First-principles data

LDA run on cubic Ge (space group Ia-3) finished: density of states within about 0.2 eV of the Fermi level = 0.191 states/eV per atom